Computed values

- β-Si₃N₄(0001) surface with 6.0 NH₂/nm² and 6.0 NH/nm², reaction N-H* + ZnEt2 → N-ZnEt* + C2H6 (first ligand exchange), A = 1.50 nm² per surface cell: transition-state theory on RPBE//r²SCAN+rVV10 (remark: r2SCAN+rVV10 missed its lab check on barriers) log10 of the rate of crossing the barrier in s⁻¹ (from the gas at 1 Torr, per free site, 100 °C) -21.5, log10 of the rate of crossing the barrier in s⁻¹ (from the gas at 1 Torr, per free site, 200 °C) -16.9, log10 of the rate of crossing the barrier in s⁻¹ (from the gas at 1 Torr, per free site, 300 °C) -13.9, log10 of the rate of crossing the barrier in s⁻¹ (from the gas at 1 Torr, per free site, 400 °C) -11.7
- Cl-covered Si(001)-2×1, strained by +3.0% in its plane, reaction GeH4(g) + Cl* → H* + GeH3Cl(g) (exchange with a surface group; the two bonds swap partners) at a surface Si atom, 2.51 nm² cell: transition-state theory on HSE06-D3(BJ)//r²SCAN+rVV10 (remark: not checked against measurements) log10 of the rate of crossing the barrier in s⁻¹ (from the gas at 1 Torr, per free site, 400 °C) -7.0, log10 of the rate of crossing the barrier in s⁻¹ (from the gas at 1 Torr, per free site, 600 °C) -4.6, log10 of the rate of crossing the barrier in s⁻¹ (from the gas at 1 Torr, per free site, 800 °C) -3.0, log10 of the rate of crossing the barrier in s⁻¹ (from the gas at 1 Torr, per free site, 1000 °C) -2.0
- clean GaAs(001) β2(2×4), reaction PH3(g) → PH2* + H* (dissociative adsorption; PH2 goes to the Ga atom and H to the As atom) at a threefold atom at the trench's edge and the dimer atom that it bears (bare Ga and bare As), A = 2.55 nm² per surface cell: transition-state theory on ωB97M-V//r²SCAN+rVV10 (remark: r2SCAN+rVV10 missed its lab check on barriers) log10 of the rate of crossing the barrier in s⁻¹ (from the gas at 1 Torr, per free site, 400 °C) -3.1, log10 of the rate of crossing the barrier in s⁻¹ (from the gas at 1 Torr, per free site, 550 °C) -2.0, log10 of the rate of crossing the barrier in s⁻¹ (from the gas at 1 Torr, per free site, 700 °C) -1.2, log10 of the rate constant of crossing the barrier in s⁻¹ (from the adsorbed state, 400 °C) 1.7, log10 of the rate constant of crossing the barrier in s⁻¹ (from the adsorbed state, 550 °C) 3.6, log10 of the rate constant of crossing the barrier in s⁻¹ (from the adsorbed state, 700 °C) 5.0
- OH-terminated SiO₂(101) (α-cristobalite, single silanols, 4.9 OH nm⁻²), etch step (*O)3Si(CF3) + H2O(g) → (*O)3Si(OH) + CHF3(g) (H2O replacing CF3), simulation cell of 1.63 nm²: transition-state theory on HSE06-D3(BJ)//r²SCAN+rVV10 with a ωB97M-V cluster correction (remark: r2SCAN+rVV10 missed its lab check on barriers; a higher saddle may lie on the way) log10 of the rate of crossing the barrier in s⁻¹ (from the gas at 1 Torr, per free site, 25 °C) -17.1, log10 of the rate of crossing the barrier in s⁻¹ (from the gas at 1 Torr, per free site, 250 °C) -9.0, log10 of the rate of crossing the barrier in s⁻¹ (from the gas at 1 Torr, per free site, 600 °C) -4.6, log10 of the rate constant of crossing the barrier in s⁻¹ (from the adsorbed state, 25 °C) -15.0, log10 of the rate constant of crossing the barrier in s⁻¹ (from the adsorbed state, 250 °C) -3.6, log10 of the rate constant of crossing the barrier in s⁻¹ (from the adsorbed state, 600 °C) 2.4